{"formula": "WPt2Cu", "sg": "P4/mmm", "xc": "DFT (PBEsol)", "density of states within about 0.2 eV of the Fermi level [states/eV per atom]": 0.460, "mean Fermi velocity [10⁵ m/s]": 5.510, "shear modulus (Hill average) [GPa]": 120.3, "Young's modulus (Hill average) [GPa]": 312.4, "elastic constant C11 [GPa]": 462.9, "elastic constant C12 [GPa]": 123.7}
{"formula": "Ba3PtO4", "sg": "I4/mmm", "case": "biaxially strained by -0.5% in the (001) plane", "xc": "DFT (r2SCAN)", "theoretical smallest direct gap [eV]": 2.113}
{"formula": "Li2GaScO4", "sg": "I-4", "xc": "hybrid DFT (HSE06)", "energy of formation [eV/atom]": -2.52}
{"formula": "ordered Si0.5Ge0.5", "sg": "Fmmm", "case": "P = 3 GPa", "xc": "DFT (PBEsol)", "volume [Å³/atom]": 21.7}
{"formula": "Ti8Mo2NiPt", "sg": "I4/mmm", "xc": "PET-OMat-S (machine-learned potential)", "volume [Å³/atom]": 15.8}
{"formula": "anti-CdI2-type Ti2O", "sg": "P-3m1", "case": "under uniaxial strain of +2% in the [1-100] direction, other dimensions fixed", "xc": "DFT (r2SCAN)", "mean distance to the nearest neighbour [Å]": 2.140, "shortest distance from Ti to its first shell of neighbours [Å]": 2.140, "longest distance from Ti to its first shell of neighbours [Å]": 2.171}
{"formula": "RbBa2TaO5", "sg": "Immm", "case": "biaxially strained by -0.8% in the (010) plane", "xc": "r2SCAN+D3(BJ)", "energy relative to the unstrained cell [meV/atom]": 1.504, "mean in-plane stress, positive in tension [GPa]": -1.728}
{"formula": "Cs2SrCdCl6", "sg": "Fm-3m", "xc": "mBEEF", "mean electron mass [m_e]": 0.50}
{"formula": "RhCu", "sg": "R-3m", "case": "in the PtCu lattice", "xc": "BEEF-vdW", "remark": "doubtful: the cells may be in different spin or electronic states, so their differences needn't come from the stated change", "resistivity times mean free path, ρλ (in the basal plane) [10⁻¹⁶ Ω m²]": 5.497, "resistivity times mean free path, ρλ (along c) [10⁻¹⁶ Ω m²]": 6.484}
{"formula": "Au2CrO2", "sg": "P-3m1", "case": "biaxially strained by +0.5% in the (0001) plane", "xc": "DFT-LDA", "remark": "doubtful", "density of states within about 0.2 eV of the Fermi level [states/eV per atom]": 0.488}
{"formula": "GaN", "sg": "P4_2/mnm", "xc": "vdW-DF3-opt2", "theoretical smallest direct gap [eV]": 1.772, "experiment": "GaN (hexagonal, P63mc): band gap = 3.4 eV"}
{"formula": "Cs2Rb2AuBr3", "sg": "Cmmm", "xc": "r2SCAN+D4", "remark": "doubtful", "mean electron mass [m_e]": 1.01}
{"formula": "VFeRhPt", "sg": "Pmmm", "case": "+1% uniaxial strain along [001], other dimensions held", "xc": "PET-OMat-S (machine-learned potential)", "lowest optical phonon at the zone centre (negative if imaginary) [cm⁻¹]": 95.57}
{"formula": "PdPt2Sb2", "sg": "R-3m", "case": "uniaxial [1-100] strain of +1%", "xc": "DFT (r2SCAN)", "mean transverse strain [%]": -0.411}
{"formula": "Sn3Te", "sg": "P4/mmm", "xc": "RPA@r2SCAN", "energy of formation [eV/atom]": -0.05}
{"formula": "Gd2S3-type Sc2O3", "sg": "Pnma", "xc": "rev-vdW-DF2", "remark": "doubtful: it includes the strain energy of another functional's geometry", "energy of formation [eV/atom]": -3.66, "experiment": "Sc2O3 (C-type (bcc), Ia-3): formation enthalpy = -1909 kJ/mol (298.15 K)"}
{"formula": "NbWTe4", "sg": "P2/m", "xc": "rVV10", "energy of formation [eV/atom]": -0.08}
{"formula": "HfTi2GeO8", "sg": "C2/m", "xc": "hybrid DFT (HSE06)", "theoretical band gap [eV]": 3.41}
{"formula": "CdHgS2", "sg": "P-4m2", "xc": "DFT (PBEsol)", "lattice thermal conductivity along the c axis at 300 K [W/(m K)]": 1.742}
{"formula": "Mg2BiN", "sg": "R-3m", "xc": "DFT-LDA", "volume [Å³/atom]": 17.1}
{"formula": "CsCl-type CsBr", "xc": "DFT (PBEsol)", "theoretical band gap [eV]": 4.43, "experiment": "band gap = 7.3 eV (CsCl type, mostly low-temperature values)"}
{"formula": "RuCuAl", "sg": "Cmcm", "xc": "PBEsol+SOC", "density of states within about 0.2 eV of the Fermi level [states/eV per atom]": 0.760}
{"formula": "FeNi5", "sg": "P-6m2", "xc": "PBEsol+DMFT", "largest lasting moment of a d shell in the paramagnet [μB]": 1.961, "largest instantaneous moment of a d shell [μB]": 2.453}
{"formula": "Cu6SnSb", "sg": "Fm-3m", "xc": "DFT (r2SCAN)", "density of states within about 0.2 eV of the Fermi level [states/eV per atom]": 0.258}
{"formula": "AgIn2PSe2", "sg": "I-4m2", "case": "biaxially strained by -0.5% in the (001) plane", "xc": "optPBE-vdW", "remark": "without LO-TO splitting", "top optical phonon [cm-1]": 295}
{"formula": "TiTa4", "sg": "R-3m", "xc": "PET-OMat-S (machine-learned potential)", "volume [Å³/atom]": 18.0}
{"formula": "Na2Li2Cl3Br", "sg": "P4/mmm", "xc": "DFT (r2SCAN)", "remark": "doubtful: the cell and its end members may not have kept one structure", "energy of mixing from Li4Cl3Br and Na4Cl3Br in the Pm-3m structure [meV/atom]": 24.61}
{"formula": "Y3LuO8", "sg": "Cm", "xc": "DFT (r2SCAN)", "static permittivity": 11.2}
{"formula": "Mg2Se3S", "sg": "Pm", "xc": "DFT (PBEsol)", "remark": "doubtful: it relaxed to a cell whose proportions differ from the given one's by over 8%", "energy of formation [eV/atom]": -0.75}
{"formula": "NbRu3Co2", "sg": "P-6m2", "xc": "DFT (PBEsol)", "lowest optical phonon at the zone centre (negative if imaginary) [cm⁻¹]": 60.56}
{"formula": "MgO", "case": "uniaxial [001] strain of +1%", "xc": "optPBE-vdW", "energy relative to the unstrained cell [meV/atom]": 0.636, "uniaxial stress, positive in tension [GPa]": 2.286}
{"formula": "NiO", "sg": "R-3m", "xc": "SCAN+rVV10", "net moment [μB/atom]": 0.00}